First-principles data

We ran optPBE-vdW on Ga2GeO5 in Cmcm (remark: doubtful: it includes the strain energy of another functional's geometry) and found that its ΔH_f is -1.9 eV atom⁻¹.
When ordered ZnSn0.5Si0.5O3 in R3 (ε_biax = +3.6% in the (11-20) plane) is calculated with r2SCAN, the mean atomic volume is 10 Å^3/atom.
We ran BLYP on B4 MgSe (ε_biax = -4.5% in the (10-10) plane) and found that its total energy per atom referenced to zero strain is 25.09 meV per atom and its mean in-plane stress (negative in compression) is -3.176 GPa.
We ran PBEsol+SOC on HfTaO4 in I41md (constrained to the HfVO4 lattice) and found that its average DOS within approximately ±0.4 eV of the Fermi level is 0.422 states/eV per atom.
When Mg2Rh in P-3m1 is calculated with AM05, the ΔH_f is -0.3 eV atom⁻¹.
When AlB2-type ZrB2 in P6/mmm is calculated with r2SCAN, the electron mean free path at room temperature is 46.86 nm.
We ran r2SCAN on A15 V3Si in Pm-3n (-3% uniaxial strain along [110]) and found that its average DOS within approximately ±0.2 eV of the Fermi level is 1.244 states/eV per atom, its total energy per atom referenced to zero strain is 3.311 meV per atom and its axial stress under uniaxial loading (tensile positive) is -4.721 GPa.
We ran HISS on Pd5Pt in P4/mmm and found that its mean atomic volume is 15 Å^3/atom.